Simulation summary

| formula | symmetry | system | method | result |
|---|---|---|---|---|
| trigonal Ca1 F6 Sr1 Zn1 | P3̄1c, #163 | at 300 K | r2SCAN | a-axis lattice thermal conductivity of a single 100 nm grain 1.9 W/m-K; lattice thermal conductivity along the b axis within a single 100 nm grain 1.9 W/m-K; intragranular κ_lat along the c axis (grain size 100 nm) 1.8 W/m-K |
| Ba3Ga(BO3)3 | R-3 | - | r2SCAN | root-mean-square displacement of Ba along one axis at 298 K 0.082 angstrom; root-mean-square displacement of Ga along one axis at 298 K 0.070 angstrom; root-mean-square displacement of B along one axis at 298 K 0.076 angstrom; root-mean-square displacement of O along one axis at 298 K 0.088 angstrom |
| breithauptite (NiSb) | - | - | PBEsol + SOC | intraband plasma frequency Ω_p 6.2 eV; r.m.s. band velocity at the Fermi level 0.72 ×10⁶ m/s; ω_log 15 meV; root-mean-square phonon energy ħω_2 weighted by electron–phonon coupling 17 meV; product λ⟨ω²⟩ of electron-phonon coupling strength and mean-square phonon energy 84 meV²; phonon energy at 50% of the integrated e-ph coupling strength λ 15 meV |
| rhombohedral In3 Sc3 Se8 Zr1 | R3̄m, #166 | - | r2SCAN+rVV10 | average on-site IFC (Sc) 111 N/m; average on-site IFC (In) 23 N/m; average on-site IFC (Zr) 140 N/m; average on-site IFC (Se) 92 N/m |